DFT results

r2SCAN+rVV10 predicts that 1L InSe supported on Y(0001) (remark: the sheet didn't stay whole) has a unrelaxed work of separation of 5.17 J/m², a spacing of 1.60 Å, a work function of the contact of 3.33 eV and a change of vacuum level on adding the sheet of 1.81 eV.